Compound; System; Theory; Remark; Electronic DOS in a window of about ±0.4 eV centered on the Fermi energy [states/eV per atom]; Spin polarization P close to the Fermi level [%]; Total spin magnetic moment of the cell [Bohr magnetons]; Largest single-site spin moment (m_max) [Bohr magnetons]
L12-ordered Fe3Pt; Ga at the Fe position, 1 in 24; r2SCAN; doubtful: the cells may differ in a second way, such as a distortion that only some of them made, so their differences needn't come from the stated change; 0.699; -69.25; 70.94; 3.189